DFT results

| Crystal | Space group | Method | Formation enthalpy [eV/atom] |
|---|---|---|---|
| Rb6Ti7Te14 | R3 | DFT (r2SCAN) | -1.00 |